First-principles data

amorphous 1:3:2 indium-gallium-zinc oxide, O atom (bonded to 1 Ga and 3 Zn; 3.00 Å from the defect) at an O vacancy holding one H (charge +1; as H on metal; the missing O was bonded to 1 In, 1 Ga and 2 Zn; nearest metals Ga at 1.7 Å, Zn at 2.1 Å, Zn at 2.3 Å, In at 2.8 Å and Ga at 3.5 Å) by HSE06 on r2SCAN geometries (remark: such values missed their lab check; a learned potential made the glass) → ¹⁷O quadrupolar coupling constant C_Q 2.90 MHz
amorphous Ga-Zn oxide (Ga:Zn = 2:1), O atom (bonded to 3 Ga; 3.89 Å from the defect) at interstitial H (charge -1; as a hydroxyl; nearest metals Ga at 2.5 Å, Ga at 2.5 Å, Zn at 2.9 Å, Ga at 3.0 Å and Ga at 3.2 Å) by HSE06 on r2SCAN geometries (remark: such values missed their lab check; a learned potential made the glass; metals trap two of the electrons, and in HSE06 such forms are almost never as stable as charge +1; includes a lasting rearrangement of the glass) → ¹⁷O quadrupolar coupling constant C_Q 5.07 MHz
amorphous In-Ga-Zn oxide (In:Ga:Zn = 5:1:3), O atom (bonded to 2 In, 1 Ga and 1 Zn at 2.03 to 2.18 Å), defect-free, quenched sample 3 by HSE06 on r2SCAN geometries (remark: such values missed their lab check; a learned potential made the glass) → ¹⁷O quadrupolar coupling constant C_Q -2.61 MHz
low-density amorphous InGaZnO4 (4.75 g/cm³), O atom (bonded to 3 In; 3.27 Å from the defect) at an O vacancy holding two H (charge 0; as two H on metals; the missing O was bonded to 2 In and 1 Zn; nearest metals In at 2.1 Å, In at 2.5 Å, Zn at 2.5 Å, Zn at 2.6 Å and Zn at 3.7 Å) by LAK on r2SCAN geometries (remark: such values missed their lab check; a learned potential made the glass) → ¹⁷O quadrupolar coupling constant C_Q 4.74 MHz
amorphous 3:1:2 indium-gallium-zinc oxide, O atom (bonded to 2 In and 2 Zn; 2.89 Å from the defect) at interstitial H (charge -1; as H on metal; nearest metals Zn at 1.6 Å, In at 2.1 Å, Zn at 2.6 Å, Zn at 2.7 Å and Zn at 3.1 Å) by r²SCAN (remark: such values missed their lab check; a learned potential made the glass; usually not the lowest form at this charge; the sign means little, as η is near 1) → ¹⁷O quadrupolar coupling constant C_Q 3.84 MHz, η (EFG) 0.90
amorphous 2:1:1 indium-gallium-zinc oxide, O atom (bonded to 1 In, 1 Ga and 1 Zn at 1.86 to 2.14 Å), non-defective cell, melt-quench realization 2 by r2SCAN with semicore states (remark: such values missed their lab check; a learned potential made the glass) → ¹⁷O quadrupolar coupling constant C_Q 4.12 MHz
amorphous 5:1:6 indium-gallium-zinc oxide, O atom (bonded to 2 In and 1 Zn; to 1 In and 3 Zn without the defect; 2.88 Å from the defect) at interstitial H (charge -1; as H on metal; nearest metals Zn at 1.6 Å, Zn at 1.7 Å, In at 2.7 Å, In at 3.4 Å and Ga at 3.6 Å) by r²SCAN (remark: such values missed their lab check; a learned potential made the glass; usually not the lowest form at this charge; includes a lasting rearrangement of the glass) → ¹⁷O quadrupolar coupling constant C_Q 3.76 MHz, η (EFG) 0.87
amorphous Ga-Zn oxide (Ga:Zn = 1:5), O atom (bonded to 1 Ga and 2 Zn; 3.89 Å from the defect) at interstitial H (charge -1; as a hydroxyl; nearest metals Zn at 2.5 Å, Zn at 2.5 Å, Zn at 2.6 Å, Zn at 2.6 Å and Zn at 3.1 Å) by HSE06 on r2SCAN geometries (remark: such values missed their lab check; a learned potential made the glass; metals trap two of the electrons, and in HSE06 such forms are almost never as stable as charge +1; includes a lasting rearrangement of the glass) → ¹⁷O quadrupolar coupling constant C_Q 5.27 MHz
a-InZnO (In:Zn = 1:1), O atom (bonded to 2 In and 1 Zn at 2.01 to 2.24 Å), non-defective cell, melt-quench realization 2 by r2SCAN with semicore states (remark: such values missed their lab check; a learned potential made the glass; the sign means little, as η is near 1) → ¹⁷O quadrupolar coupling constant C_Q 3.31 MHz
a-InZnO (In:Zn = 2:1), O atom (bonded to 3 In and 1 Zn at 2.00 to 2.28 Å), non-defective cell, melt-quench realization 1 by r2SCAN with semicore states (remark: such values missed their lab check; a learned potential made the glass) → ¹⁷O quadrupolar coupling constant C_Q 1.51 MHz
amorphous In-Ga-Zn oxide (In:Ga:Zn = 1:1:2), O atom (bonded to 1 In and 2 Zn; 3.49 Å from the defect) at interstitial H (charge +1; as a hydroxyl; nearest metals In at 2.5 Å, Zn at 2.5 Å, In at 2.7 Å, In at 2.7 Å and Zn at 2.7 Å) by HSE06 on r2SCAN geometries (remark: such values missed their lab check; a learned potential made the glass) → ¹⁷O quadrupolar coupling constant C_Q -2.24 MHz